First-principles data

Q: What does DFT-LDA give for tetragonal Ca2ZrSnO6 [P4/mmm]?
A: The shear modulus (Hill average) is 89.84 GPa, the Young's modulus (Hill average) is 230.5 GPa, the elastic constant C11 is 293.1 GPa, the elastic constant C12 is 160.2 GPa and the elastic constant C13 is 82.27 GPa.

Task: estimate the DFT (PBE) result for Ba2SnZrO6 [P4/mmm].
Answer: shear modulus (Hill average) 92.52 GPa, Young's modulus (Hill average) 227.3 GPa, elastic constant C11 270.8 GPa, elastic constant C12 71.19 GPa and elastic constant C13 74.33 GPa

Task: estimate the PBE+D3(BJ) result for rhombohedral CdSnPAs [R3m].
Answer: shear modulus (Hill average) 20.33 GPa, Young's modulus (Hill average) 54.00 GPa, elastic constant C11 89.74 GPa, elastic constant C12 47.23 GPa, elastic constant C13 27.58 GPa and elastic constant C33 89.42 GPa

Q: What does PET-OMat-S (machine-learned potential) give for rhombohedral Li3CoF6 [R-3]?
A: The shear modulus (Hill average) is 22.06 GPa, the Young's modulus (Hill average) is 57.79 GPa, the elastic constant C11 is 86.36 GPa, the elastic constant C12 is 41.49 GPa, the elastic constant C13 is 32.75 GPa and the elastic constant C33 is 73.23 GPa.